Simulation summary

Crystal  Theory  Remark  Migration barrier of the pair of substitutional Al and a vacancy on Cu sites (along [1-10]) [eV]  Migration barrier of the pair of substitutional Al and a vacancy on Cu sites (along [11-6]) [eV]  Migration barrier of the Al interstitial or interstitialcy (along [1-10]) [eV]  Migration barrier of the Al interstitial or interstitialcy (along [11-6]) [eV]
Al diffusion along the Σ19 (331)[1-10] symmetric tilt grain boundary in fcc Cu  r²SCAN  this method missed its lab check  0.52  0.57  0.56  0.71